Simulation summary

Calculations on CuTi₂O₅ in C2/c with Boltzmann equation in r²SCAN+U (remark: without scattering by spins) yield a ratio of κph along the most conductive direction to that along the least conductive (300 K, Boltzmann equation, r²SCAN+U) of 1.41, a minimum over directions of the lattice thermal conductivity κl at 300 K from Boltzmann transport using r2SCAN with a Hubbard U correction of 4.77 W m⁻¹ K⁻¹ and a Tr(κph)/3 at 300 K from the phonon Boltzmann equation at the r2SCAN+U level of 5.45 W m⁻¹ K⁻¹.

With Boltzmann equation in r²SCAN+U, we obtain for NiTaO₄ in I4₁md (remark: without scattering by spins) a ratio of κph along the most conductive direction to that along the least conductive (300 K, Boltzmann equation, r²SCAN+U) of 1.30, a minimum over directions of the lattice thermal conductivity κl at 300 K from Boltzmann transport using r2SCAN with a Hubbard U correction of 7.71 W m⁻¹ K⁻¹ and an average lattice thermal conductivity at 300 K (r2SCAN+U) of 8.50 W m⁻¹ K⁻¹.